Simulation summary

We ran LDA on wurtzite AlN doped with 16.7% Fe on the cation sites (cell and ions relaxed to zero stress, single Al40Fe8N48 SQS cell) (remark: not checked against measurements; an electronic state is unsure) and found that its unit-cell parameter a is 3.102 Å and its c is 4.963 Å.
When BF3 adsorbed on low-cristobalite SiO2(101) with a surface Si–CH3 density of 4.9 nm⁻² (0.61 intact molecules per nm²) is calculated with r²SCAN+rVV10 (remark: not checked against measurements), the adsorption energy, defined as E(adsorbate/surface) − E(surface) − E(free adsorbate) is -0.28 eV.
We ran r²SCAN+rVV10 on oxygen atom adsorbed on the clean (100) facet of NiO (adsorbate density 0.73 nm^-2) (remark: no Hubbard U) and found that its total Bader charge summed over the adsorbate atoms, net of nuclear charge is -0.52 e, its adsorption-induced vacuum level shift is 0.38 eV and its absolute value of the Hirshfeld magnetic moment on the adsorbate is 1.26 μ_B.
We ran RPBE//rev-vdW-DF2 on the SiCl3CH2CHCH2 adsorbate on the Co/Si-terminated CoSi2(110) facet (remark: the same calculation in rev-vdW-DF2 missed its lab check) and found that its energy of adsorption (negative = exothermic) is -0.02 eV and its energy of formation from CH4(g), SiH4(g), HCl(g) and H2(g) is 1.11 eV.